Formula & Symmetry & Case & Method & Remark & Result & observed \\
\hline
TaNbWC$_3$ & P3m1 & - & PET-OMAD-S (machine-learned potential) & - & elastic constant C44 185.6 GPa; Poisson's ratio (Hill average) 0.311; longitudinal speed of sound in a polycrystal 6.206 km/s; transverse speed of sound in a polycrystal 3.253 km/s; elastic Debye temperature 490.9 K & - \\
Cs$_2$NaLaCl$_6$ & P4/mmm & at 6 GPa & r2SCAN meta-GGA & doubtful & hole mass (harmonic mean over directions) 3.628 m_e & - \\
AuO$_2$ & Cmcm & -1.5% biaxial strain parallel to (001) & PBE+D3(BJ) & doubtful & strain normal to the (001) plane 1.116 % & - \\
In6AlP4As3 & R3m & - & PET-OMat-S (machine-learned potential) & without LO-TO splitting & highest zone-center phonon frequency 416 cm⁻¹ & - \\
AuCuIn & Cmcm & - & DFT-LDA & - & density of states within about 0.2 eV of the Fermi level 0.279 states/eV per atom & - \\
SnZnSSe & - & nanosheet & DFT (PBE) & - & calculated smallest direct gap 1.301 eV & - \\
CaCdGeP$_2$ & P6$_3$mc & - & SevenNet-l3i5 (machine-learned potential) & - & formation energy -0.43 eV per atom & - \\
CdZn5O6 & P3m1 & - & vdW-DF-C09 & - & volume 12.5 Å³ per atom & - \\
Cd$_2$STe & P$\bar{4}$m2 & +1% biaxial strain parallel to (110) & DFT-LDA & - & lowest optical phonon at the zone centre (negative if imaginary) 35.90 cm⁻¹ & - \\
WTe$_2$ & - & nanosheet & r2SCAN meta-GGA & - & ionization potential 4.85 eV & - \\
SbSI & Pnma & - & HSE06@PBE & - & calculated smallest direct gap 2.332 eV & smallest direct gap 1.88 eV (paraelectric, along c, 298 K, E parallel to c, absorption edge) \\
Ba$_2$TaIrO$_6$ & P4/mmm & +1.5% biaxial strain parallel to (001) & DFT-LDA & - & density of states within about 0.2 eV of the Fermi level 0.332 states/eV per atom; energy relative to the unstrained cell 8.276 meV/atom; mean in-plane stress, positive in tension 6.377 GPa & - \\